DFT results

r²SCAN+SOC predicts that Cs [R-3m] has a density of states within about 0.2 eV of the Fermi level of 1.167 states/eV per atom, a mean Fermi velocity of 6.207 10⁵ m/s, a Drude plasma energy (mean over directions) of 3.146 eV, a Drude plasma energy (in the basal plane) of 3.145 eV, a Drude plasma energy (along c) of 3.149 eV and a resistivity times mean free path, ρλ (mean over directions) of 31.52 10⁻¹⁶ Ω m².
LDA gives tetragonal Rh4TiAg3 [P4/mmm] a density of states within about 0.2 eV of the Fermi level of 1.343 states/eV per atom.
optB86b-vdW predicts that tetragonal Sc2MgCSb [P4/mmm] has a density of states within about 0.2 eV of the Fermi level of 0.402 states/eV per atom.
LDA predicts that monoclinic Pb2SiGe3 [Cm] (at the lattice parameters of Sn2SiGe3) has a density of states within about 0.2 eV of the Fermi level of 0.047 states/eV per atom.
HSE06 predicts that trigonal RhMo2S2Se4 [P3m1] has a density of states within about 0.2 eV of the Fermi level of 0.160 states/eV per atom.
LDA predicts that tetragonal AlCuAg [I4mm] has a density of states within about 0.2 eV of the Fermi level of 0.219 states/eV per atom and a mean Fermi velocity of 11.14 10⁵ m/s.
HSE06 gives tetragonal NiRu2Y3 [P4/mmm] ((110) plane strained biaxially by -1%) (remark: doubtful) a density of states within about 0.2 eV of the Fermi level of 0.338 states/eV per atom.
LDA predicts that tetragonal Al3Ru4Ta [P4/mmm] has a density of states within about 0.2 eV of the Fermi level of 0.562 states/eV per atom.
BLYP predicts that tetragonal Cu4NiCo [P4/mmm] has a density of states within about 0.2 eV of the Fermi level of 0.699 states/eV per atom, a spin polarisation near the Fermi level of -35.54 % and a largest spin moment on one atom of 1.596 μB.
r²SCAN+SOC gives orthorhombic La2Si [Cmcm] a density of states within about 0.2 eV of the Fermi level of 0.831 states/eV per atom.
HSE06 predicts that cubic RhIrHfSc [F-43m] has a density of states within about 0.2 eV of the Fermi level of 0.547 states/eV per atom and a mean Fermi velocity of 5.835 10⁵ m/s.
r²SCAN+SOC predicts that tetragonal Al2ZnAuY [I4mm] has a density of states within about 0.2 eV of the Fermi level of 0.345 states/eV per atom.
optB88-vdW gives cubic Laves phase Cr2Ta a density of states within about 0.2 eV of the Fermi level of 1.063 states/eV per atom.
HSE06 predicts that cubic Hf4N [Pm-3m] has a density of states within about 0.2 eV of the Fermi level of 0.769 states/eV per atom.
HISS+SOC gives tetragonal GaInYSc [P4mm] (at the lattice parameters of LaYInGa) a density of states within about 0.2 eV of the Fermi level of 0.533 states/eV per atom and a mean Fermi velocity of 5.546 10⁵ m/s.
MS-PBEl predicts that rhombohedral ZnAuNiY [R3m] ((0001) plane strained biaxially by +0.75%) has a density of states within about 0.2 eV of the Fermi level of 0.563 states/eV per atom, a mean Fermi velocity of 5.468 10⁵ m/s, an energy relative to the unstrained cell of 1.175 meV/atom and a mean in-plane stress, positive in tension of 1.403 GPa.